DFT results

With r²SCAN+rVV10, we obtain for Rb2H4TeO6 (C2/c, No. 15) an electron effective mass in a direction tilted 8 degrees from the perpendicular to the ab plane of 0.50 m0, an electron effective mass m_e* at 8° from a of 0.58 m0 and an electron effective mass along b of 0.61 m0.
With r²SCAN+rVV10, we obtain for BaPdAgSb2 (P4/nmm, No. 129) a reflectance at a wavelength of 450 nm of 40 %, a reflectance at a wavelength of 550 nm of 35 %, a reflectance at a wavelength of 633 nm of 45 % and a reflectance at a wavelength of 650 nm of 50 %.